crystal  space group  functional  electronic part of the relative permittivity at the r²SCAN level  experiment
chalcopyrite BeSiAs₂  -  DFT (r2SCAN)  9.62  -
zavaritskite (BiOF)  P4/nmm, tetragonal  DFT (r2SCAN)  4.57  -
Cs2PdTe2  Pmmn  DFT (r2SCAN)  6.67  -
rhombohedral Cd₄ZnTe₅  R3m, rhombohedral  DFT (r2SCAN)  7.61  -
tetragonal Ga₂S₃  I4̄, tetragonal  DFT (r2SCAN)  5.26  Ga2S3 (γ, F-43m): electronic permittivity = 5.8 (298 K, infrared reflectivity)
Bi3GaO6  Cmc21  DFT (r2SCAN)  5.62  -
orthorhombic Na₂PtO₂  Immm, orthorhombic  DFT (r2SCAN)  4.15  -
AlZr3Ti5WO20  P-1  DFT (r2SCAN)  5.86  -
monoclinic ScSbSe₃  C2/c, monoclinic  DFT (r2SCAN)  10.79  -
monoclinic BeAl₂Si₃₄C₃₆  Cm, monoclinic  DFT (r2SCAN)  6.74  -
tetragonal Ag₂BeSnO₄  I4̄, tetragonal  DFT (r2SCAN)  5.47  -
triclinic Os₄ZnAl₆Si  P1, triclinic  DFT (r2SCAN)  18.75  -
orthorhombic Na₄Cu₂SbP  Amm2, orthorhombic  DFT (r2SCAN)  9.29  -
GaHfSe3  P-3m1  DFT (r2SCAN)  8.53  -
cubic MgS₂O₇  Pa3̄, cubic  DFT (r2SCAN)  2.23  -
tetragonal MgBeSe₂  I4̄2d, tetragonal  DFT (r2SCAN)  4.94  -
Ti2SnO6  P42/mnm  DFT (r2SCAN)  5.84  -
SrCa2GeS4  P21/c  DFT (r2SCAN)  5.48  -
trigonal Mg₃Si₂Te₆  P3̄1c, trigonal  DFT (r2SCAN)  7.77  -
orthorhombic Mg₂Zn₁₆P₆Se₉  F222, orthorhombic  DFT (r2SCAN)  8.05  -
triclinic V₂W₂O₁₁  P1̄, triclinic  DFT (r2SCAN)  5.77  -
InAl3Sb4  I-42m  DFT (r2SCAN)  11.10  -
rhombohedral Ca₇Pb₂Ge₇F₄₈  R3, rhombohedral  DFT (r2SCAN)  2.06  -
hexagonal KCuSe  P6₃/mmc, hexagonal  DFT (r2SCAN)  6.73  -